[optB88-vdW//rev-vdW-DF2] (CH3)2NNH2(ads) on Ir(111) (1.9 CH3C5H4/nm² preadsorbed), cell cross-section 1.61 nm^2 (remark: the same calculation in rev-vdW-DF2 missed its lab check on clean surfaces): adsorption energy (negative if bound) = -1.44 eV
[RPBE//rev-vdW-DF2] Rh(CH2CHCH2)(CO)2 on the (111) surface of rhodium precovered with 7.9 CO species per nm², cell cross-section 1.01 nm^2 (remark: the same calculation in rev-vdW-DF2 missed its lab check on clean surfaces): adsorption energy (negative if bound) = 0.50 eV, change in adsorption energy from the clean surface (positive if weaker) = 2.12 eV